DFT results

[DFT-PBEsol] NiCoFe2 (No. 119), (1 0 0) surface, 6.9 Å film: magnetic moment = 1.95 Bohr magnetons per atom
[AM05] ZrHfSiN4 (No. 24) (remark: doubtful: it includes the strain energy of another functional's geometry): E_f = -1.39 eV atom⁻¹
[DFT-PBEsol] AlScYN3 (No. 156), oxygen-for-nitrogen substitution (next to 3 Al and 3 Sc), 1 in 12 (remark: doubtful: it includes the strain energy of another functional's geometry): energy of substitution = -2.84 eV
[rigid-ion Morse (force field)] Ba2ZrSnO6 (P4/mmm): B0 = 166 GPa